First-principles data

The reaction O-H* + Ru(tmm)(CO)3 → O-Ru(CO)3(tmm·H)* (Ru(tmm)(CO)3 = tricarbonyl(trimethylenemethane)ruthenium) on amorphous HfO₂ film surface with an areal OH density of 6.7/nm² (simulation cell cross-section 1.19 nm²) was studied in r²SCAN+rVV10 (remark: one patch of a glass that a learned potential made), where its length of the H-C bond created by the reaction, measured in the product equals 1.09 angstrom and its length of the Ru-O bond created by the reaction, measured in the product equals 2.10 angstrom. CH₃CHO(ads) on CoAl(110) with Al/Co termination was studied in rev-vdW-DF2 (remark: this method missed its lab check on binding energies), where its adsorption free energy in the harmonic approximation at 200 °C and 10 Pa equals -0.19 eV, its adsorption free energy in the harmonic approximation at 300 °C and 10 Pa equals 0.09 eV and its adsorption free energy in the harmonic approximation at 400 °C and 10 Pa equals 0.37 eV. Within ωB97M-V//r²SCAN+rVV10, SiMe3(NMe2) adsorbed on fluorinated β-Ga2O3(010), with 2.9 terminal F and 8.7 bridging F per nm² (molecular adsorption, coverage 0.73 nm⁻²) (remark: not checked against measurements; the surface is metastable, as it has a lower form) is found to have a binding energy to the surface (negative if bound) of -1.85 eV. Within r²SCAN+rVV10, the reaction Al* + 3 F* + CF3COOH(g) → Al vacancy + AlF2(CF3COO)(g) + HF(g) at a top Al atom (originally bonded to 3 O and 3 F) on surface-fluorinated α-Al₂O₃(0001), 15.3 F nm⁻² (1.37 nm^2 surface supercell) (remark: this method missed its lab check on which materials etch) is found to have a total reaction energy per atom removed of 4.62 eV. Within ωB97X-D3(BJ), the gas-phase ligand exchange Ir(acac)(CO)2 + Al(CH3)3 → Ir(CH3)(CO)2 + Al(acac)(CH3)2 (acac: acetylacetonate) is found to have a first reactant's reacting Ir–O bond length of 2.04 angstrom, a Mayer bond index for the Ir-O bond that reacts in the first reactant of 0.94, an Ir Hirshfeld charge (first reactant) of 0.09 e, a bond distance d(Al–C) (reactant 2, reacting bond) of 1.96 angstrom, a BO_Mayer(Al–C) of the reacting bond in reactant 2 of 1.05 and a Hirshfeld charge on Al in the second reactant of 0.59 e. MoOCl₂ adsorbed on the Si-terminated (112) surface of tetragonal MoSi₂ was studied in rev-vdW-DF2 (remark: some starts fell apart, so it may be short-lived), where its vibrational zero-point energy change accompanying adsorption equals 0.04 eV, its net Bader charge of the adsorbate equals -1.69 e, its work function shift on adsorption at 1 adsorbate per 1.24 nm² equals 0.48 eV and its ω_max of the adsorbate (harmonic) equals 662 1/cm. (Mg, Hf)-codoped w-Al₀.₆₇Sc₀.₃₃N with Mg on 2.08% and Hf on 2.08% of cation sites (fully relaxed, single Al₃₀Sc₁₆HfMgN₄₈ SQS) was studied in DFT (r2SCAN) (remark: the same calculation in r2SCAN+rVV10 missed its lab check), where its ordinary component of the high-frequency dielectric tensor, E ⊥ c equals 5.00 and its extraordinary component of the high-frequency dielectric tensor, E ∥ c equals 5.26. orthorhombic ScPtSi (space group Pnma) (r2SCAN cell and atomic positions, with c > a > b) was studied in DFT (PBEsol), where its specific Sharvin conductance, (111) plane equals 0.507 ×10¹⁵ S/m². Within PBEsol + Boltzmann transport with a constant mean free path, cubic NaPd₃O₄ (space group Pm3̄n) (cell and coordinates from the r²SCAN meta-GGA) (remark: not checked against measurements) is found to have a Δρ⊥/ρ0 (orbital, averaged over three axes, Bλ = 100 T·nm) of 1.4 %, a Δρ⊥/ρ0 (orbital, averaged over three axes, Bλ = 1000 T·nm) of 37 %, an orbital Δρ/ρ (B ∥ I, three-axis average, Bℓ = 100 T nm) of 0.49 % and an orbital Δρ/ρ (B ∥ I, three-axis average, Bℓ = 1000 T nm) of 5.4 %. Within B2GP-PLYP-D3(BJ)//ωB97X-D3(BJ), the gas-phase DEA reaction FeBr(CO)₂ + e⁻ → Fe(CO)₂⁻ + Br (remark: not checked against measurements; a ground state's spin is unsure; spin-contaminated) is found to have a thermochemical reaction threshold ΔE(0 K) of 2.81 eV. Within r²SCAN+rVV10//rev-vdW-DF2, the reaction NH3* + O* → NH2* + OH* on Ru(0001) precovered with 5.9 O per nm² (1.02 nm² cell) (remark: not checked against measurements) is found to have a reaction energy at infinite separation of the adsorbed species of 0.99 eV. Within rev-vdW-DF2, CHC/CoSi₂(111) adlayer system with Si termination (cell cross-section 1.12 nm^2) is found to have a work function at a coverage of 0.9 per nm² of 4.92 eV, a Bader net charge per adsorbed species (mean) at 0.9/nm² of -1.49 e, a work function at a coverage of 2.7 per nm² of 4.56 eV, a Bader net charge per adsorbed species (mean) at 2.7/nm² of -1.51 e, a work function at a coverage of 3.6 per nm² of 4.47 eV and a Bader net charge per adsorbed species (mean) at 3.6/nm² of -1.52 e. Within rev-vdW-DF2//r²SCAN+rVV10, H₂O on fluorinated bixbyite In₂O₃(111) (10.1 F/nm²) (molecular adsorption, coverage 0.56 nm⁻²) (remark: not checked against measurements; one of several forms of this termination; a bond of the surface opens) is found to have a binding energy to the surface (negative if bound) of -1.21 eV. Within rev-vdW-DF2, Hf(NH)Br2 adsorbed on Hf/N-terminated HfN(100) (remark: this method missed its lab check) is found to have a ΔE_form (ref. Hf(s), HBr(g), NH₃(g), H₂(g)) of -5.95 eV. Within PBE0-D3(BJ), gaseous [MoO2Cl2]2 is found to have a shortest Mo-O bond in the coordination sphere of the central atom of 1.655 angstrom, a longest molybdenum-oxygen distance from centre to ligand of 1.675 angstrom, a Mo-L bond length (L bound through Cl) of 2.243 angstrom, an intrinsic atomic orbital (IAO) charge of the central Mo atom of 1.57 e, an atoms-in-molecules (AIM) charge of the central Mo atom of 2.50 e and a spacing between the two central atoms of 3.820 angstrom. hexagonal wurtzite Al₀.₇₅Sc₀.₂₅N having Zn on 12.5% of its cation sites and compensating vacancies on 4.17% of its N sites (zero pressure, single Al₃₀Sc₁₂Zn₆N₄₆ SQS realization, lowest switching path found with all atoms free to move independently, 48 f.u.) was studied in DFT (PBEsol) (remark: not checked against measurements), where its polarization reversal barrier equals 51.2 meV per formula unit. gaseous MoO2(OH) (name: hydroxodioxomolybdenum) was studied in ωB97M-V//ωB97X-D3(BJ), where its cation relaxation energy (E_relaxed − E_neutral geometry) equals -0.32 eV and its energy change on structural relaxation of the anion after vertical electron attachment equals -0.21 eV. gaseous WOI2 (name: diiodooxotungsten) was studied in B2GP-PLYP-D3(BJ)//ωB97X-D3(BJ) (remark: not checked against measurements), where its ionization energy without geometry relaxation equals 8.03 eV, its adiabatic ionization potential equals 7.97 eV and its EA_adiab equals 2.06 eV. Within DFT (PBEsol), polar orthorhombic (Pca21) ZrO₂ ((101) film, 0% epitaxial strain) (remark: not checked against measurements) is found to have a lattice parameter a of 5.256 angstrom, a unit-cell dimension along the b axis of 5.051 angstrom and a c-axis lattice constant of 5.070 angstrom. Within transition-state theory on HSE06-D3(BJ)//r²SCAN+rVV10, the etch step (*C)3SiH + H2O(g) → (*C)3Si(OH) + H2(g) (H2O replacing H) on 4H-SiC(0001) slab whose top-layer Si atoms are each capped with a single H (supercell cross-section 0.98 nm²) (remark: r2SCAN+rVV10 missed its lab check on barriers; on the hexagonally stacked one of this polytype's two terraces) is found to have a log10 of the elementary-step rate per free surface site in s⁻¹ from the gas at p = 1 Torr and T = 25 °C of -23.0, a log10 of the elementary-step rate per free surface site in s⁻¹ from the gas at p = 1 Torr and T = 250 °C of -12.2, a log10 of the elementary-step rate per free surface site in s⁻¹ from the gas at p = 1 Torr and T = 600 °C of -6.3 and a base-10 logarithm of the first-order rate constant in s⁻¹ for reaction of the adsorbed reactant at 25 °C of -17.2. Within r²SCAN+rVV10 on r²SCAN geometries, an extra Cu atom in amorphous TeO2 (charge 0, mean over cells) (remark: not checked against measurements; a learned potential made the glass; charge or spin leaves the guest in some cells) is found to have a migration barrier over 10 Å from the lowest-energy site of 1.29 eV. Within transition-state theory on HSE06-D3(BJ)//r²SCAN+rVV10, the reaction [C8H18O3P]* + Ru(tmm)(CO)3 → [C8H18O3P]Ru(tmm)(CO)2* + CO (Ru(tmm)(CO)3 = tricarbonyl(trimethylenemethane)ruthenium) at a full inhibitor layer of octylphosphonic acid (bound by OctPO3H2 + OH* → PC8H18O3* + H2O; 0.7 per nm²) on methylated a-SiO₂ slab modeling SiOCH, bearing 2.8 Si-CH₃ groups and 1.4 OH groups per nm² (at a gas pressure of 10 Pa, in a 1.45 nm² simulation cell) (remark: not checked against measurements; an unconfirmed saddle; one patch of a glass that a learned potential made; the separated products may be too high; the slab may have a lower form; with estimated vibrations) is found to have a log10 of net reaction events per site per second at 150 °C, disregarding competing reactions of -17.0, a log10 of net reaction events per site per second at 250 °C, disregarding competing reactions of -13.9 and a log10 of net reaction events per site per second at 350 °C, disregarding competing reactions of -11.7. A B atom (bonded to 3 C, and to 2 Ru of the surface) of intact adsorbed BMe3 on bare RuAl(110) (coverage 1.00 per nm²) was studied in RPBE ΔSCF on r²SCAN+rVV10 geometries (remark: its lab check passed, but had no case like this), where its B 1s core-level binding energy relative to EF (calibrated against one experimental peak) equals 188.87 eV. An O atom (bonded to 3 In at 2.07 to 2.18 Å) in InGaZnO₄ in the amorphous state (quenched sample no. 2, free of defects) was studied in LAK on r²SCAN geometries (remark: such values missed their lab check; a learned potential made the glass), where its ¹⁷O quadrupole coupling constant (C_Q) equals 5.69 MHz. N on O's site in amorphous In-Ga-Zn oxide (In:Ga:Zn = 4:1:1) (at an O site originally bonded to In at 2.12 Å, In at 2.15 Å, In at 2.17 Å, In at 2.20 Å) was studied in HSE06 (relaxed in HSE06) (remark: a learned potential made the glass; not checked against measurements, and a related check on crystals missed; the RPA puts such levels lower in energy; one site in one model), where its (-1/+1) charge transition level below the CBM equals 0.66 eV. Within PBE0-D3(BJ), the gas-phase reaction Hf(CF3)Cl3 → Hf(CF3)Cl2 + Cl is found to have a d(Hf-Cl) to the leaving ligand in the reactant of 2.295 angstrom, a total Mayer-Wiberg bond order to the leaving ligand of 1.11, a relaxed bond force constant k_relaxed for the bond that dissociates of 267 N/m, a q_Bader(LG), reactant (LG = leaving group) of -0.60 e and a ΔE_elec for dissociation into unrelaxed fragments of 541 kJ mol⁻¹. An O atom (bonded to 2 In and 2 Zn; 3.01 Å from the defect) at interstitial H (charge -1; as a hydroxyl; nearest metals In at 2.2 Å, Zn at 2.4 Å, Zn at 2.5 Å, In at 2.5 Å and In at 2.9 Å) in amorphous In-Ga-Zn oxide (In:Ga:Zn = 5:1:6) was studied in HSE06 on r²SCAN geometries (remark: such values missed their lab check; a learned potential made the glass; metals trap two of the electrons, and in HSE06 such forms are almost never as stable as charge +1; includes a lasting rearrangement of the glass), where its ¹⁷O quadrupole coupling constant (C_Q) equals 2.22 MHz. The reaction 1/2 F2(g) → F(surface) on F-adsorbed Mo(100) (θ = 15.2 F/nm², initially adsorbate-free surface) (0.79 nm^2 surface supercell) was studied in RPBE//r²SCAN+rVV10 (remark: r2SCAN+rVV10 missed its lab check; r2SCAN+rVV10's magnetism here may be an artefact), where its mean energy of reaction for building up this coverage from zero equals -3.55 eV and its mean energy change of the reaction on going from 10.1 nm⁻² to this coverage equals -2.75 eV. the gas-phase oxidative addition MoCp2 + Si2H6 → Mo(SiH3)2Cp2 was studied in ωB97M-V//ωB97X-D3(BJ), where its Eckart tunnelling factor for the highest-energy transition state of the triplet pathway at 100 °C equals 1, its Eckart tunnelling factor for the highest-energy transition state of the triplet pathway at 200 °C equals 1, its Eckart tunnelling factor for the highest-energy transition state of the triplet pathway at 300 °C equals 1 and its Eckart tunnelling factor for the highest-energy transition state of the triplet pathway at 400 °C equals 1. A substitutional rhodium dopant (Rh(C)) in cubic carbon (C) (space group Fd3̄m) (charge state +1, free-carrier scattering neglected) was studied in PBEsol (partly with r²SCAN force constants) + T-matrix and Boltzmann transport (remark: the same calculation in r2SCAN missed its lab check on dopants that give free carriers; from a small supercell, whose images affect the defect strongly), where its number density of defects degrading the 300 K lattice thermal conductivity by 10% equals 1.5e+18 cm⁻³ and its number density of defects degrading the 300 K lattice thermal conductivity by 50% equals 2.4e+19 cm⁻³. Within r²SCAN ΔSCF on r²SCAN+rVV10 geometries, a Zn atom (in C2H5Zn; bonded to C, and to 2 N of the surface) of the adsorbed product of the step N-H* + ZnEt2 → N-ZnEt* + C2H6 on β-Si3N4(0001) with 6.0 NH2 and 6.0 NH per nm² (coverage 0.67 per nm²) (remark: not checked against measurements; the product may have lower forms) is found to have a core-level Zn 2p3/2 binding-energy shift (relative to Zn bonded to 2 C in gaseous ZnEt2) of -3.06 eV, an initial-state part of the Zn 2p3/2 shift (relative to Zn bonded to 2 C in gaseous ZnEt2) of -1.82 eV and a final-state (screening) part of the Zn 2p3/2 shift (relative to Zn bonded to 2 C in gaseous ZnEt2) of -1.24 eV. Within r²SCAN with HSE06 band edges, interstitial C in HfZrO4 (space group P21) (an ordered alloy) (remark: a lower state may be missing; an unsure finite-size correction; the host's gap may be too narrow) is found to have a (+2/+4) charge transition level above the VBM of 2.52 eV and a (+2/+4) charge transition level below the CBM of 3.19 eV.